Compound & Functional & Remark & Reaction energy for separately adsorbed reactants and products [eV] \\
\hline
HN(CH$_3$)$_2$* → CH$_3$NHCH$_2$* + H* on Mo(110) & optB88-vdW//rev-vdW-DF2 & not checked against measurements & -0.55 \\
dissociation step *NH$_2$NH → *NH$_2$ + *NH on the (0001) facet of Ru & r2SCAN+rVV10//rev-vdW-DF2 & not checked against measurements & -1.72 \\